compound	space group	case	functional	remark	result
anatase titanium dioxide	-	W at the Ti position	r2SCAN meta-GGA	the spin is unsure	no. of unpaired electrons for defect charge +2 0.0; no. of unpaired electrons for defect charge +1 1
HfO2	Pca21	Si on Hf's site next to interstitial H, charge -1, C1 symmetry, local vibrational mode: the 3rd highest of 6, a bend or wag of H across its bond to Si	RPBE at r2SCAN's lattice	-	harmonic frequency ω 922 cm⁻¹
amorphous In-Ga-Zn-O (In:Ga:Zn = 1:3:2)	-	Zn atom (bonded to 4 O and 1 H; to 4 O without the defect; 1.76 Å from the defect) at interstitial H (charge -1; as H on metal; nearest metals Ga at 1.6 Å, Zn at 1.8 Å, Ga at 3.0 Å, Ga at 3.3 Å and Zn at 3.4 Å)	r2SCAN meta-GGA	not checked against measurements; a learned potential made the glass; usually not the lowest form at this charge; without the cell's charged background, about 0.2 eV higher per unit of positive charge; with the core hole its sign may differ	Zn 1s XPS binding energy shift (initial-state approximation) referenced to the mean of all Zn sites in the defect-free film -0.05 eV; initial-state Zn 1s core-level binding energy shift relative to the same atom in the defect-free structure -0.01 eV
gamma2-CoZn₁₃	-	structure relaxed with r2SCAN, axes chosen so that a > b > c	PBEsol + Boltzmann transport with a constant mean free path	not checked against measurements	orbital magnetoresistance with the field perpendicular to the current (three-axis average, field × mean free path = 100 T nm) 2.8 %; orbital magnetoresistance with the field perpendicular to the current (three-axis average, field × mean free path = 1000 T nm) 54 %; three-axis-averaged longitudinal orbital magnetoresistance at Bλ = 100 T·nm 1.4 %; three-axis-averaged longitudinal orbital magnetoresistance at Bλ = 1000 T·nm 24 %
180° wall with an (010) wall plane in the polar o-phase (Pca2_1) of Hf₀.₈₇₅Zr₀.₁₂₅O₂	-	tetragonal distortion pattern preserved across the wall, polar layers aligned, single random configuration of 216 sites	PBEsol on r2SCAN+rVV10 geometries	not checked against measurements	σDW 380 mJ/m²; mean barrier for the wall to move one step, held flat (with oxygen staying in its cation tetrahedron) 63 mJ/m²
reaction Ti(NH3)CpCl2* → Ti(NH2)CpCl2* + H* on N/Ti-terminated TiN(100)	-	-	RPBE//rev-vdW-DF2	this method puts whole depositions too far uphill	ΔE of reaction with adsorbates at infinite separation -0.46 eV
cuprite cuprous oxide	-	Ar interstitial	HSE06 hybrid DFT	this charge state isn't settled	shortest Ar–Cu bond length, q = 0 2.44 Å
step in which adsorbed CH₂CHCHCHO and adsorbed O react to give adsorbed CH₂CHCHCO and adsorbed OH on Ir(211)	-	-	optB88-vdW//rev-vdW-DF2	the same calculation in rev-vdW-DF2 missed its lab check; a much lower path may exist	activation barrier with respect to the separately adsorbed reactants 2.39 eV
clean W(110) vs. amorphous SiO₂ with 4.1 OH/nm²	-	initial uptake of (tert-butylimido)tris(dimethylamido)tantalum after the inhibitor aniline (100 Pa; a layer with a one-molecule gap in each cell wherever it stays), precursor partial pressure 10 Pa	transition-state theory on optB88-vdW//r2SCAN+rVV10 (no better than guessing on published processes)	r2SCAN+rVV10 missed its lab check on sticking probabilities; first steps on ideal surfaces, not a film's selectivity; one patch of a glass that a learned potential made; the slab has a lower form; this approach missed its lab check on selectivity; uptake on W(110) may be too high	log10 of the uptake rate ratio of W(110) to SiO₂ at 150 °C 0.0
amorphous WO₃ with 4.1 OH/nm² (model of the native oxide on W)	-	reaction O-[C5H13O2Si]* + Hf(NMe2)4 → O-Hf(NMe2)3* + [C5H13O2Si]NMe2 (Hf(NMe2)4 = tetrakis(dimethylamido)hafnium) at a full inhibitor layer of trimethoxy(propyl)silane (bound by Si(nPr)(OMe)3 + H* → SiC5H13O2* + CH4O; 2.0 per nm²), supercell area 1.46 nm², p_gas = 10 Pa	transition-state theory on rev-vdW-DF2//r2SCAN+rVV10	not checked against measurements; from a constrained structure, not a true saddle; its electronic state is in doubt; one patch of a glass that a learned potential made; with estimated vibrations	log10 of the site-normalised net rate (s⁻¹) at 150 °C, parallel reactions not considered -31.7; log10 of the site-normalised net rate (s⁻¹) at 250 °C, parallel reactions not considered -26.7; log10 of the site-normalised net rate (s⁻¹) at 350 °C, parallel reactions not considered -23.3
SiHN(CH₃)₂(ads) → N(CH₃)₂(ads) + SiH(ads) on mixed-terminated (Co/Si) CoSi(100)	-	-	harmonic transition-state theory on r2SCAN+rVV10//rev-vdW-DF2	the same calculation in rev-vdW-DF2 missed its lab check on barriers; the slab's lower magnetic state isn't used	log10(kf/s⁻¹) at 200 °C 2.7; log10(kf/s⁻¹) at 300 °C 4.6; log10(kf/s⁻¹) at 400 °C 5.9; 300 °C reverse rate constant per site at unit coverages, log10(k/s⁻¹) 6.3
cubic aluminum arsenide	-	O at the As position, using elemental reference phases for the atomic chemical potentials	HSE06 hybrid DFT	not checked against measurements	defect formation energy at mid-gap -1.21 eV; ground-state defect charge for EF − EV = Eg/2 1 e; defect formation energy at the valence band maximum (q = +1) -2.26 eV; defect formation energy at the valence band maximum (q = 0) -0.86 eV; defect formation energy at the valence band maximum (q = -1) 0.55 eV
β-Si₃N₄(0001) slab terminated by 6.0 NH₂ and 6.0 NH per square nanometer of surface	-	C atom (in C4H11NSi; bonded to H, N and C) of the adsorbed product of the step N-SiH2(NEt2)* + H → N-SiH2(NEtCHMe)* + H2 (earlier: SiH2(NEt2)2 binds at N-H and loses NEt2 as HNEt2), surface coverage 0.67 nm⁻²	PBEsol ΔSCF on r2SCAN+rVV10 geometries	its lab check passed, but had no case like this; the product may have lower forms; about the mean of a spin-split line	EB(C 1s) (adsorbate-free surface E_vac = 0, calibrated to one experimental line) 289.05 eV
H-adsorbed Ni(111) (θ = 1.6 H/nm², initially adsorbate-free surface)	-	cell area 0.62 nm²	r2SCAN+rVV10	-	mean QTAIM charge of added hydrogen bonded to 3 neighbouring Ni in an fcc hollow -0.29 e; average distance between an added H atom in an fcc hollow and its 3 bonded Ni neighbors 1.699 Å
an O dangling bond (backed by one Al) near the interface of amorphous Al2O3 on monolayer WSe2	-	1.0 Å into the amorphous Al2O3 from interface 2	TASK	one site in one model; a metastable level in HSE06; not converged with the cell's size; the same calculation in HSE06 missed its lab check	(+1/0) charge transition level above the VBM of monolayer WSe₂ 0.29 eV
amorphous Al₂O₃ surface with an OH density of 7.2 nm⁻²	-	reaction O-H* + MoO2Br2 → O-MoO2Br* + HBr, supercell area 1.11 nm², p_gas = 10 Pa	transition-state theory on ωB97M-V//r2SCAN+rVV10	not checked against measurements; one patch of a glass that a learned potential made; other bonds change too; the slab has a lower form	Ea for desorption of the gaseous product (Arrhenius, 250 °C) 0.40 eV; 250 °C desorption rate constant of the gaseous product, as log10(k/s⁻¹) 11.1
layer of Cl adatoms on the (111) surface of Rh	-	A = 1.01 nm²	RPBE//rev-vdW-DF2	a forced packing, past saturation	average formation energy per adsorbate at a coverage of 12.9 nm⁻², relative to gas-phase Cl₂ -0.41 eV
reaction Si(O)H(g) + e⁻ → SiO(g) + H⁻(g)	-	-	ωB97M-V//ωB97X-D3(BJ)	not checked against measurements	0 K thermochemical threshold energy 0.05 eV
gaseous PtCl4	-	name: platinum tetrachloride	CCSD(T)//ωB97X-D3(BJ)	not checked against measurements	vertical IP 10.99 eV; vertical electron affinity (VEA) 5.09 eV; EA_ad 5.25 eV; vertical photodetachment energy of the anion 5.35 eV
Sc–Pb pair (neutral atoms, isolated)	-	lowest state found, referenced to the free atoms	scalar-relativistic PBE0	not checked against measurements; lacks spin-orbit coupling, which matters here	interaction energy at a separation of 1.6 Å 18.47 eV; interaction energy at a separation of 1.8 Å 7.784 eV; interaction energy at a separation of 2 Å 2.763 eV; interaction energy at a separation of 2.2 Å 0.469 eV; interaction energy at a separation of 2.4 Å -0.829 eV; interaction energy at a separation of 2.6 Å -1.466 eV
zincblende indium phosphide	F4̄3m, cubic	defect pair of an In monovacancy and Si at the In position, most stable configuration on the diffusion path	HSE06 hybrid DFT	the same calculation in r2SCAN missed its lab check	relaxation volume for q = -2, EF at the VBM -36.6 Å^3; Ω_rel for q = -2 with EF at the conduction-band minimum -65.0 Å^3
methylated amorphous SiO₂ as a model for SiOCH, with 2.8 Si–CH₃ nm⁻² and 1.4 OH nm⁻²	-	H2O adsorbed on a full inhibitor layer of butylphosphonic acid (bound by BuPO3H2 + OH* → PC4H10O3* + H2O; 0.7 per nm²), supercell area of 1.45 nm²	HSE06-D3(BJ)//r2SCAN+rVV10	r2SCAN+rVV10 missed its lab check on layers' densities and losses; one patch of a glass that a learned potential made; the slab may have a lower form	energy change on adsorption of the intact molecule (negative if bound) -0.50 eV
gas-phase reaction MoO2HBr → MoO2 + HBr	-	-	ωB97M-V//PBE0-D3(BJ)	not checked against measurements; the saddle lies below the separated products; spin-contaminated; the products need a change of spin	single-step enthalpy barrier at 298 K 254.2 kJ mol⁻¹; Δ‡G (one step, 298 K, 1 bar) 248 kJ mol⁻¹; Δ‡G (one step, 500 K, 1 bar) 246 kJ mol⁻¹; Δ‡G (one step, 700 K, 1 bar) 244 kJ mol⁻¹
the aqueous cleavage of the Y-O bond of YF2(H2O)-OY(OH)2(H2O) (a cluster model of Y2O3) by HF	-	3 further explicit waters, etchant at 1 mol/L, a path on which the metal first binds the new group	LC-ωPBE-D3(BJ)/SMD//B3LYP-D4	this method missed its lab check; includes the metal's uptake of water; the metal may hold too few waters; forms with a further bridge, which can be much lower, were left out	Gibbs free energy of the reactant complex relative to the separated reactants at 25 °C -102.4 kJ mol⁻¹; ΔG of TS1 for Y-F bond formation at 25 °C with respect to the separate reactants -81.8 kJ mol⁻¹; free energy of intermediate 1 (bond not yet cleaved, new ligand other than water bound to the metal) at 25 °C with respect to the separated reactants -114.1 kJ mol⁻¹; ΔG of the second intermediate vs. separated reactants (bond intact, new ligand other than H2O on the metal, 25 °C) -75.3 kJ mol⁻¹; Gibbs free energy of TS3 (Y-O bond cleavage) relative to the separated reactants at 25 °C -71.6 kJ mol⁻¹; G_rel of the product complex (25 °C, reference: infinitely separated reactants) -84.9 kJ mol⁻¹